MgPtNiAl (space group F-43m) was studied in SevenNet-0 (machine-learned potential), where its compression modulus equals 140 GPa.
ZrCuAl (space group P-6m2) was studied in PET-MAD-S 1.6 (machine-learned potential), where its compression modulus equals 106 GPa.
Sc3S4 (space group Cmmm) was studied in SevenNet-0 (machine-learned potential), where its compression modulus equals 63 GPa.
Rb2Ag2CdHgSe4 (space group C222) was studied in HSE, where its compression modulus equals 24 GPa.
Within GGA-PBEsol, Ga2S2Te (space group Cc) is found to have a compression modulus of 28 GPa.
Within GGA-PBEsol, V2Ti2O7 (space group P-1) is found to have a compression modulus of 128 GPa.
Within EAM (force field), Fe8Ni (space group I4/mmm) is found to have a compression modulus of 198 GPa.
Within MACE-MPA-0 (machine-learned potential), Fe2AlSi (space group P4/mmm) is found to have a compression modulus of 226 GPa.
SrScP (space group P4/nmm) was studied in GGA-PBEsol, where its compression modulus equals 28 GPa.
Pd2Au3CuSn6 (space group P-3m1) was studied in GGA-PBEsol, where its compression modulus equals 101 GPa.
Within GGA-PBEsol, Mg5ZrTa3 (space group Imm2) is found to have a compression modulus of 75 GPa.
Within PET-MAD-S 1.6 (machine-learned potential), Mg3SnSTe3 (space group Cm) is found to have a compression modulus of 41 GPa.